First-principles data

cubic CsSnBr3 (space group Pm-3m, cubic) / GLLB-SC / m_e*: 0.19 m_e